BeZnGe2As4 (space group I-42m), interstitial Br; the study of a defect (r²SCAN, against HSE06's band edges); mid-gap defect formation energy in the most favourable chemical-potential limit: 3.76 eV; formation energy of the interstitial with the Fermi level at midgap, referenced to the pure element: 2.42 eV
monoclinic monocalcium gallate, Fe_Ga; the study of a defect (r²SCAN, against HSE06's band edges); mid-gap defect formation energy in the most favourable chemical-potential limit: 0.33 eV
Bi4O4Se3 (space group Amm2), Ta on Bi's site; the study of a defect (r²SCAN, against HSE06's band edges); mid-gap defect formation energy in the most favourable chemical-potential limit: 3.28 eV
Zn4SeS3 (space group R3m), interstitial Ni; the study of a defect (r²SCAN, against HSE06's band edges); mid-gap defect formation energy in the most favourable chemical-potential limit: 2.09 eV; formation energy of the interstitial with the Fermi level at midgap, referenced to the pure element: 2.09 eV
orthorhombic barium metatitanate, Hᵢ; the study of a defect (r²SCAN, against HSE06's band edges, with one trapped carrier's self-interaction removed); mid-gap defect formation energy in the most favourable chemical-potential limit: 0.48 eV
ordered GeTe₀.₂₅Se₀.₇₅ (space group Pmn2₁), As_Se; the study of a defect (r²SCAN+rVV10, against HSE06's band edges); mid-gap defect formation energy in the most favourable chemical-potential limit: 0.16 eV; ΔH_f of the defect at E_F = E_VBM + E_g/2 on its energetically preferred site, in its most favorable growth limit: 0.16 eV
ordered MgSe₀.₇₅S₀.₂₅ (space group R3m), Bi_Se; the study of a defect (r²SCAN+rVV10, against HSE06's band edges); mid-gap defect formation energy in the most favourable chemical-potential limit: 1.75 eV
BeGeAsP (space group Cc), Rh_Ge; the study of a defect (r²SCAN, against HSE06's band edges); mid-gap defect formation energy in the most favourable chemical-potential limit: 2.03 eV